First-principles data

rhombohedral Mg2SbN (space group R-3m) was studied in DFT-LDA, where its mean atomic volume equals 16 Å3/atom.
Within rev-vdW-DF2, triclinic TaMoW8 (space group P-1) is found to have a mean atomic volume of 16 Å3/atom.